DFT results

crystal	case	method	remark	Fermi level above the 4H-SiC VBM at which charge states +2 and +1 have equal formation energy [eV]	Fermi level above the 4H-SiC VBM at which charge states +1 and 0 have equal formation energy [eV]	Fermi level above the 4H-SiC VBM at which charge states 0 and -1 have equal formation energy [eV]	Fermi level above the 4H-SiC VBM at which charge states -1 and -2 have equal formation energy [eV]
C vacancy near the SiO₂ interface on both polar faces of 4H-SiC (model 3)	in 4H-SiC, 6.4 Å from Si-face SiO₂/4H-SiC(0001) interface 1, site coordinated by 4 Si	r2SCAN	one site in one model; the same calculation in HSE06 missed its lab check	1.11	1.33	2.25	2.41